DFT results

Be on InGaAs2(001); r²SCAN; interface energy per unit area: 1.58 J m-2